Calculated properties

## Ca₂LaAsO₆ [P2₁/c]
DFT-PBEsol results
average electron effective mass: 0.72 mₑ

## CaPbTl₂Se₂Cl₂ [R3m]
r2SCAN+rVV10 results
average electron effective mass: 0.53 mₑ

## CsHgN₃O₆ [R3]
DFT-PBEsol results
remark: doubtful: two programs disagree under PBEsol
average electron effective mass: 0.37 mₑ

## KScIn₂Br₆ [R3]
DFT (r2SCAN) results
remark: doubtful
average electron effective mass: 2.84 mₑ

## Cs₂Rb₂TeSe [Imma]
DFT (r2SCAN) results
average electron effective mass: 0.33 mₑ

## Sr3MgFe2O9 [P-3m1], -4.5% biaxial strain in the (0001) plane, other dimensions held
SOGGA11 results
remark: doubtful
average electron effective mass: 2.15 mₑ

## C4H5ClN2O4 [P21/c]
DFT (LDA) results
remark: doubtful: the result may have an error that comes from the set-up or the analysis
average electron effective mass: 5.37 mₑ

## NaHgTe [C2/m]
hybrid DFT (HSE06) results
remark: doubtful: it relaxed to a cell whose proportions differ from the given one's by over 8%
average electron effective mass: 0.27 mₑ

## InGa₇Se₇S [P3m1], at 6 gigapascals
PBEsol+D3 results
average electron effective mass: 0.32 mₑ

## MgCd3Te4 [P-4m2], on the lattice of MgZn3Te4
TASK results
average electron effective mass: 0.18 mₑ

## double perovskite Cs₂NaYBr₆, under biaxial strain of +0.8% in the (001) plane
DFT-PBEsol results
average electron effective mass: 1.23 mₑ

## strontium nickelate (SrNiO₃) [P6₃mc], under biaxial strain of -2.25% in the (112̄0) plane, other dimensions fixed
DFT (r2SCAN) results
remark: doubtful
average electron effective mass: 1.33 mₑ

## H₅AsCl₂ [Imm2]
PBEsol+D3 results
average electron effective mass: 0.53 mₑ

## Cs₃Na₆SbAs₂O₁₂ [I222], under +4.5% shear between [010] and [001]
DFT-PBEsol results
average electron effective mass: 0.49 mₑ

## β-beryllia
mBEEF results
average electron effective mass: 0.59 mₑ

## ZnCdSe₄ [P2₁/c]
DFT-PBEsol results
average electron effective mass: 0.28 mₑ

## GaSCl [Amm2], under biaxial strain of +1.5% in the (001) plane
r2SCAN+D3(BJ) results
average electron effective mass: 0.32 mₑ

## zinc selenate (ZnSeO₄) [I4₁/a]
DFT-PBEsol results
remark: doubtful: it relaxed to a cell whose proportions differ from the given one's by over 8%
average electron effective mass: 0.39 mₑ

## CaLiBi [P6₃/mmc]
DFT (r2SCAN) results
average electron effective mass: 0.40 mₑ

## C₄H₇N₃Se₂ [P2₁/c]
r2SCAN+D3(BJ) results
remark: doubtful: the cells may differ in a second way, such as a distortion that only some of them made, so their differences needn't come from the stated change
average electron effective mass: 0.57 mₑ

## Pb7S5SeTe [R3m]
DFT (r2SCAN) results
remark: doubtful
average electron effective mass: 0.18 mₑ

## PbZn₃Se₂Te₂ [Pmm2]
WC results
average electron effective mass: 0.25 mₑ

## Ca₂PbCl₆ [P3̄1c]
HLE17 results
average electron effective mass: 4.60 mₑ

## Hg₂Mg₃S₄Se [R3m], under +4.5% shear between [112̄0] and [0001]
WC results
remark: doubtful: the differences between the cells may be largely numerical noise or rounding
average electron effective mass: 0.11 mₑ

## Mg4SnSiO8 [P3m1], +1% uniaxial strain along [1-100]
DFT (LDA) results
average electron effective mass: 0.42 mₑ

## CsHgTlCl₆ [P312], uniaxial strain ∥ [112̄0]: +2%
hybrid DFT (HSE06) results
average electron effective mass: 0.85 mₑ

## Cs₄Sn₂Cl₄IBr₃ [Amm2]
AM05+SOC results
average electron effective mass: 0.25 mₑ

## ZnN₆ [C2], under biaxial strain of -1% in the (001) plane
DFT (r2SCAN) results
remark: doubtful
average electron effective mass: 1.31 mₑ

## Sn₈TeO₇ [Cm]
SOGGA results
average electron effective mass: 0.55 mₑ

## antimony(III) sulfide (Sb₂S₃) [R3̄c], at 0.5 gigapascals
GLLB-SC results
remark: doubtful
average electron effective mass: 0.38 mₑ

## C₆H₆Br₂N₂O [P1̄]
r2SCAN+D3(BJ)-ATM results
remark: doubtful
average electron effective mass: 5.32 mₑ

## K4Li2AlGaP4 [I222]
DFT (r2SCAN) results
average electron effective mass: 0.68 mₑ